Simulation summary

When TlCdAlF6 (space group Imma) is calculated with r²SCAN, the effective mass of electrons is 1.00 m0.
When Rb2LiCrI6 (space group C2/m) is calculated with r²SCAN+U+rVV10, the effective mass of electrons is 3.90 m0.